First-principles data

| Crystal | Space group | Functional | Volume per atom [Å3/atom] |
|---|---|---|---|
| WNbO₄ | No. 119 | vdW-DF-C09 | 11.1 |
| SnCaO₂ | No. 160 | DFT (PBE) | 17.5 |